Simulation summary

Crystal; Symmetry; System; Theory; Remark; ΔE_sub [eV]
Hf4SeS; P-6m2; Cl dopant on a S site (ClS), 1 in 4; r2SCAN+SOC; doubtful: it includes the strain energy of another functional's geometry; 1.9
Y2Rh3Au; R-3m; Cd dopant on an Au site (CdAu), 1 in 4; LDA; doubtful: it includes the strain energy of another functional's geometry; 0.7
NbMo3SSe7; P3m1; Cl dopant on a S site (ClS), 1 in 4; rVV10; -; 0.7
InGa5As3Sb3; P1; Zn dopant on a Ga site (ZnGa) (site 4 of 5), 1 in 20; MACE-MPA-0+D3(BJ) (machine-learned potential); -; 0.2
Ga5Al3P6As2; Cm; C dopant on a P site (CP) (site 4 of 6), 1 in 12; HSE06; doubtful: it includes the strain energy of another functional's geometry; 3.4
TiMo3Se6Te2; Imm2; Br dopant on a Se site (BrSe) (next to 3 Mo), 1 in 12; r2SCAN+D3(BJ); -; 0.3
Sr3Sc4O9; R3; La dopant on a Sc site (LaSc) (site 2 of 4), 1 in 8; PBEsol; -; 0.9
MoB3; R-3m; P dopant on a B site (PB), 1 in 24; PET-OMat-S (machine-learned potential); -; 1.8